r2SCAN+rVV10 gives the reaction Si-H* + MoCl5 → Si-MoCl4* + HCl on Si(100)-(2×1), with one OH and one H on each dimer, and every OH on the same side of the row (1.18 nm² cell) a d(Mo–Si) of the new bond in the product of 2.49 Å.